Relaxed structures from a DFT study of the etch step (*N)2HfF2 + HF(g) + H2O(g) → (*N)HfF3 + *NH + H2O(g) (HF breaking the Hf-N back bond, with H2O as the proton's relay; once the site has reacted with 1 HF; Hf in place of the reacting Si atom; the site also has a dative bond to *NH; the site also has a dative bond to *NH2) on β-Si3N4(0001) with 6.0 NH2 and 6.0 NH per nm²

They can include metastable forms, forms that only their symmetry keeps from distorting, and reference structures, such as a clean host or a free molecule. Many lattices were held, and may come from another functional. Learned potentials proposed many of the starting structures, and made any amorphous part.

A slab (2 F, 44 H, 1 Hf, 68 N and 44 Si atoms), relaxed in r2SCAN+rVV10 with the first 60 atoms held:
159
Lattice="13.1581 0 0 -6.5791 11.3953 0 0 0 25" pbc="T T F"
H 10.907 0.976 6
H 6.859 1.361 6
H 1.971 1.461 6
H 4.328 4.775 6
H 0.28 5.159 6
H 8.55 5.26 6
H -2.251 8.573 6
H 6.859 8.958 6
H 1.971 9.058 6
H 4.546 1.866 6.36
H -0.657 2.727 6.36
H 9.269 3.005 6.359
H -2.033 5.664 6.36
H 5.922 6.525 6.36
H 2.689 6.803 6.359
H 4.546 9.463 6.36
H -0.657 10.323 6.36
H -3.89 10.602 6.359
N 8.772 0 7.197
Si 10.487 0.212 7.197
Si 7.731 1.379 7.197
Si 1.52 2.207 7.197
N -0.203 2.392 7.197
N 4.609 2.426 7.197
N 8.752 2.779 7.197
N 2.193 3.798 7.197
Si 3.908 4.011 7.197
Si 1.152 5.177 7.197
Si 8.099 6.006 7.197
N -1.97 6.225 7.197
N 6.376 6.191 7.197
N 2.173 6.577 7.197
N -4.386 7.597 7.197
Si -2.672 7.809 7.197
Si 7.731 8.975 7.197
Si 1.52 9.804 7.197
N -0.203 9.989 7.197
N 4.609 10.023 7.197
N -4.406 10.375 7.197
N 4.386 0 8.649
N 10.985 1.02 8.649
N 1.97 1.372 8.649
N 6.783 1.406 8.649
Si 5.059 1.591 8.649
Si -1.152 2.42 8.649
Si 9.251 3.586 8.649
N -2.193 3.799 8.649
N 4.406 4.818 8.649
N 0.203 5.205 8.649
N 8.549 5.171 8.649
Si -1.52 5.389 8.649
Si 5.427 6.218 8.649
Si 2.672 7.384 8.649
N 4.386 7.597 8.649
N -2.173 8.617 8.649
N 1.97 8.969 8.649
N 6.782 9.003 8.649
Si 5.059 9.188 8.649
Si -1.152 10.017 8.649
Si -3.908 11.183 8.649
N 8.776 0.009 10.126
Si 10.496 0.208 10.108
Si 7.736 1.395 10.103
Si 1.512 2.194 10.125
N -0.223 2.409 10.109
N 4.617 2.415 10.092
N 8.75 2.804 10.1
N 2.193 3.791 10.144
Si 3.909 4 10.108
Si 1.16 5.181 10.11
Si 8.076 6.002 10.099
N -1.948 6.223 10.091
N 6.353 6.184 10.098
N 2.178 6.59 10.098
N 8.77 7.581 10.124
Si -2.67 7.799 10.096
Si 7.741 8.966 10.097
Si 1.518 9.807 10.102
N -0.205 9.979 10.084
N 4.621 10.017 10.1
N -4.358 10.325 10.063
N 1.946 1.285 11.491
Si 5.071 1.576 11.539
Si -1.206 2.44 11.531
N -2.18 8.608 11.547
Si -1.143 9.988 11.539
Si -3.869 11.168 11.481
N 10.982 1.015 11.578
N 6.794 1.434 11.559
Si 9.223 3.628 11.556
N 10.938 3.833 11.619
N 4.393 4.795 11.574
N 0.223 5.192 11.579
N 8.514 5.199 11.567
Si -1.498 5.407 11.554
Si 5.404 6.198 11.558
Si 2.673 7.41 11.555
N 4.395 7.599 11.631
N 1.966 8.983 11.556
N 6.821 9.044 11.568
Si 5.092 9.184 11.551
N -2.162 11.374 11.604
N 4.466 2.409 12.898
N 8.736 2.745 12.941
N -2.032 6.272 12.927
N 6.421 6.258 12.935
N 2.192 6.531 12.939
N -0.155 9.984 12.924
N 4.6 10.061 12.924
Si 10.459 0.193 13.035
Si 7.721 1.367 13.02
N -0.309 2.494 13.046
Si 3.864 4.014 13.047
Si 1.178 5.157 13.048
Si 8.115 6.071 13.013
Si -2.674 7.849 13.023
Si 7.747 9.055 13.039
Si 1.537 9.802 13.036
N -4.389 10.464 12.976
N 8.76 0.004 13.136
N -4.387 7.666 13.172
N 2.178 3.795 13.312
H -0.375 3.444 13.442
Hf 1.769 1.74 13.507
H -2.428 5.639 13.622
H 2.947 6.497 13.625
H 6.017 6.865 13.644
H -3.609 10.346 13.632
H -0.547 10.585 13.645
H -0.922 1.992 13.704
H 9.446 2.799 13.666
H 4.516 1.865 13.755
H 4.812 9.56 13.78
N 6.757 1.315 14.443
N 4.431 4.857 14.442
N 0.111 5.127 14.409
N 8.671 5.241 14.425
N -2.239 8.744 14.427
N 10.924 0.955 14.514
H 5.422 5.029 14.536
H -0.547 5.883 14.531
N 1.883 9.038 14.532
N 6.784 9.091 14.483
H 8.306 4.313 14.593
H 1.707 8.042 14.574
H -1.265 8.904 14.643
F 0.543 0.762 14.769
H 6.225 2.109 14.766
H 6.654 10.045 14.816
H 11.819 0.73 14.943
F 3.091 1.37 14.936
H 2.758 9.252 14.989
H 7.096 0.756 15.212
H 10.196 1.055 15.206
H 7.211 8.559 15.232
H 4.023 4.526 15.308
H 0.546 4.856 15.281
H 8.678 5.789 15.275
H -2.781 8.555 15.258
